compound	symmetry	theory	remark	energy of mixing from MgAg and CdAg in the Pm-3m structure [meV/atom]
ordered Mg0.25Cd0.75Ag	Im-3m	LDA	doubtful: it includes the strain energy of another functional's geometry	-7.335